First-principles data

| Formula | System | Functional | Remark | Bader charge of the reacting O atom at the transition state [e] | Bader charge of the reacting H atom at the transition state [e] | Bader charge of the reacting Zr atom at the transition state [e] | Bader charge of the reacting N atom at the transition state [e] |
|---|---|---|---|---|---|---|---|
| amorphous SiO2 with 4.1 OH per nm² | reaction O-H* + O-Zr(NEtMe)3* → (O)2Zr(NEtMe)2* + HNEtMe (later ligand exchange; following O-H* + Zr(NEtMe)4 → O-Zr(NEtMe)3* + HNEtMe; the grafted Zr is bonded to one O of the surface), 1.45 nm² cell | r2SCAN+rVV10 | one patch of a glass that a learned potential made | -1.55 | 0.57 | 2.42 | -1.26 |